Formula  System  Method  Remark  Result
Ga vacancy near the Si3N4/Al0.25Ga0.75N interface, polar faces  Al0.25Ga0.75N side of interface 1 (metal face (0001), against Si3N4), 5.8 Å deep, coordinated by 4 N  HSE  one site in one model; a metastable level; a broken-symmetry spin state; this method missed its lab check  E_T,vert(+1→0) − E_V(Al0.25Ga0.75N) 1.36 eV; reorganisation energy released in charge state 0 after vertical charge transition from +1 0.39 eV; E_T,vert(0→+1) − E_V(Al0.25Ga0.75N) 0.60 eV; reorganisation energy released in charge state +1 after vertical charge transition from 0 0.37 eV; total mass-weighted displacement, +1/0 1.5 amu^½ Å
interstitial O near the Al2O3/Al0.25Ga0.75N(0001) interface  5.9 Å into the Al0.25Ga0.75N from interface 1, the Ga face, (0001), of Al0.25Ga0.75N against Al2O3, bonded to 1 Al + 3 Ga at charge +2, bonded to 1 Al + 2 Ga at charge -2  HSE  one site in one model; a metastable level; includes a wider rearrangement of the stack; the defect moves or rebonds away from this site; this method missed its lab check; includes rebonding  E_T,vert(+2→+1) − E_V(Al0.25Ga0.75N) 2.64 eV; reorganisation energy released in charge state +1 after vertical charge transition from +2 1.04 eV; E_T,vert(+1→+2) − E_V(Al0.25Ga0.75N) 0.41 eV; reorganisation energy released in charge state +2 after vertical charge transition from +1 1.18 eV; total mass-weighted displacement, +2/+1 3.3 amu^½ Å